DFT results

Compound & Space group & System & Theory & Remark & Result \\
\hline
Ti3Al & P63/mmc & (10-10) surface, ending in 2 Ti over TiAl & DFT-r2SCAN & - & outer atoms move out from slab middle (Ti) -0.08 Å \\
ordered Cd$_{0.25}$Zn$_{0.75}$Se & P$\bar{4}$3m, no. 215 & Se hopping between interstitial positions, path: the easiest & r²SCAN on a learned potential's paths & - & migration barrier 0.12 eV \\
ZrO2 & P42/nmc & interstitial Co, in the growth that favours it most & r²SCAN with HSE06 band edges & further charges may be stable & formation energy with Fermi level at valence band top (charge +4) -7.42 eV; formation energy with Fermi level at valence band top (charge +3) -6.15 eV; formation energy with Fermi level at valence band top (charge +2) -3.56 eV; formation energy with Fermi level at valence band top (charge +1) -0.48 eV; formation energy with Fermi level at valence band top (charge 0) 4.43 eV; formation energy with Fermi level at valence band top (charge -1) 9.60 eV \\
Bi$_2$PdO$_4$(110) & P4/ncc, no. 130 & top layer half a layer of Bi, then 2 O, from the bulk band edges & DFT-HSE06 & - & ionization energy 3.7 eV \\
Ga2Ti7O6 & C2/m & dilute Al solute & DFT-r2SCAN & it replaces Ga; with a chemical potential of -0.45 eV for the replaced atom & heat of solution from its element -0.20 eV \\
ordered Mg$_{0.5}$Zn$_{0.5}$S(110) & Pna2$_1$, no. 33 & top layer ZnS, then ZnS and, on the other side, top layer ZnS, then MgS & DFT-r2SCAN & - & mean surface energy 0.55 J/m²; mean tensile surface stress averaged over directions 0.0 N/m \\
RbZn2(BO3)Cl2 & R32 & F on O's site & DFT-HSE06 & - & transition level above valence band (+1/-1) 4.11 eV; transition level below conduction band (+1/-1) 1.50 eV \\
C$_{12}$H$_{10}$Dy$_2$O$_{16}$ & P$\bar{1}$, no. 2 & point defect V$_\text{O}$, 2i site at (0.02, 0.82, 0.51), in equilibrium with the host's decomposition products & r²SCAN+rVV10 with HSE06 band edges & - & formation energy with Fermi level in mid gap 1.54 eV \\
LuBiO$_2$(10$\bar{1}$1) & R$\bar{3}$m, no. 166 & top layer half a layer of Bi, then O & DFT-r2SCAN & - & surface energy 1.1 J/m2 \\
ζ-FeZn$_{13}$(110) & - & top layer Zn, then 2 Zn & DFT-r2SCAN & - & moment within spheres of topmost atoms (Fe) 2.18 μB \\
Ba$_2$SiSe$_4$(001) & P2$_1$/m, no. 11 & top layer Ba, then Se & r²SCAN+rVV10 & - & filled surface states above valence top 0.20 eV; tensile surface stress averaged over directions 0.4 N/m \\
aluminium nitride (AlN) & - & O$_\text{N}$-N$_\text{i}$ complex & DFT-HSE06 & O_N–N_i(+2) is lower with its parts further apart; the host may rearrange around O_N–N_i(+2); the host may rearrange around O_N–N_i(+1) & transition level above valence band (+2/+1) 0.74 eV; transition level below conduction band (+2/+1) 4.86 eV \\